First-principles data

InCd3 (space group Pm-3m, cubic), +1.6% equibiaxial strain in (001) by WC (remark: doubtful) => elastic strain energy 3.345 meV/atom
zircon VGdO4, -1.5% equibiaxial strain in (100) by DFT-PBEsol (remark: doubtful) => direction-averaged hole mass m_h (harmonic mean) 2.322 m_0
BiAuCs2 (space group Cmcm, orthorhombic) by DFT-PBEsol => V/N 42.4 Å³ per atom
ZrCuAl (space group Imma) by r²SCAN+rVV10 => V/N 16.1 Å³ per atom
In6BAs7 (space group R3m, rhombohedral) by PET-MAD-S 1.6 (machine-learned potential) => K_0 58 GPa
Au7W (space group I4/mmm, tetragonal) by EAM (force field) (remark: doubtful: it relaxed to a cell whose proportions differ from the given one's by over 8%) => Voigt–Reuss–Hill shear modulus 27.49 GPa, Young's modulus (Voigt–Reuss–Hill average) 78.09 GPa, single-crystal elastic constant C11 183.1 GPa, single-crystal elastic constant C12 149.5 GPa, single-crystal elastic constant C13 156.5 GPa, single-crystal elastic constant C33 183.2 GPa
PdCo4 (space group I4/mmm, tetragonal), -0.75% equibiaxial strain in (100) by DFT-PBEsol => unit-cell edge length c 17.14 Å, volumetric mass density 10.08 g cm⁻³, average nearest-neighbor distance ⟨d_NN⟩ 2.429 Å, shortest Co–X distance (X in the first shell) 2.399 Å, longest Co bond length in the first coordination shell 2.621 Å, out-of-plane strain normal to (100) 0.551 %
Mg3Y2Co2 (space group C2/m) by BEEF-vdW => average DOS within approximately ±0.2 eV of the Fermi level 0.764 states/eV per atom
LaIn2BiSe4 (space group P2/m) by MACE-MPA-0 (machine-learned potential) => lowest ω_opt(Γ) (< 0 if imaginary) 25.38 cm^-1
AuInSc2Se4 (space group P2/m, monoclinic) by revTPSS => average DOS within approximately ±0.2 eV of the Fermi level 0.094 states/eV per atom
Ir4Mg3Si (space group I4/mmm), on the lattice of Ir4Zn3Si by hybrid DFT (HSE06) => single-crystal elastic constant C33 375.8 GPa, single-crystal elastic constant C44 133.9 GPa, Poisson's ratio (Voigt–Reuss–Hill average) 0.268, polycrystalline longitudinal elastic wave velocity v_l 5.525 km s⁻¹, isotropic aggregate V_S 3.109 km s⁻¹, Debye temperature from elastic constants 435.0 K
PdK2Se2 (space group Cmc2_1, orthorhombic), keeping the K2PdS2 lattice by DFT (r2SCAN) (remark: doubtful) => direction-averaged hole mass m_h (harmonic mean) 2.517 m_0